(0001) surface of titanium carrying 0.8 I per nm² on the terrace, etch step *Ti + *I → TiI(g) (the Ti is an adatom, and takes I from the terrace), 1.19 nm² cell / r2SCAN+rVV10 (remark: r2SCAN+rVV10's magnetism here may be an artefact) / interatomic Ti-I distance in the activated complex (bond made by the reaction) 3.80 Å / Ti-I distance at the transition state, a bond that the reaction breaks, shorter of two 2.83 Å / Ti-I interatomic distance at the saddle point, longer of two bonds the reaction breaks 3.29 Å / lower bound on the imaginary frequency of the first-order saddle point 30 cm-1